Task: estimate the optB88-vdW result for HfTa3Si8 (space group Amm2, #38).
Answer: E_form -0.24 eV per atom

Task: estimate the r²SCAN result for Ca2TiMoO6 (space group Fm-3m, #225).
Answer: DOS near EF (about ±0.2 eV) 0.334 states/eV per atom

Task: estimate the GFN1-xTB (tight binding) result for ordered Sn0.5Si1.5GeC (space group Cm, #8).
Answer: average volume per atom 16.1 Å³/atom

Q: What does PBEsol+D3(BJ) give for AgInCl4 (space group C2/m, #12) (remark: doubtful: it includes the strain energy of another functional's geometry)?
A: The E_form is -0.96 eV per atom.

Task: estimate the DFT-LDA result for Cs3IBr2 (space group P-6m2).
Answer: E_form -2.11 eV per atom

Task: estimate the GGA-PBEsol result for As3Se2S (space group P-3m1, #164) (pressurized to 5 GPa).
Answer: DOS near EF (about ±0.2 eV) 0.473 states/eV per atom

Task: estimate the GGA-PBEsol result for TiZrGe (space group Cmcm) (+2.4% biaxial strain in the (001) plane).
Answer: unit-cell parameter a 3.919 Å, cell length b 10.27 Å, c-axis lattice parameter 5.499 Å, calculated density 6.356 g/cm³, ⟨dNN⟩ 2.699 Å and shortest Ti nearest-neighbour distance 2.653 Å

Task: estimate the GGA-PBEsol result for Ag2Cu2Al (space group R3m, #160).
Answer: average volume per atom 14.4 Å³/atom